First-principles data

SnTiPtSe6 in R3
functional: rVV10
remark: doubtful: the cell and its end members may not have kept one structure
energy of mixing from SnPt2Se6 and SnTi2Se6 in the R-3 structure: 43.41 meV/atom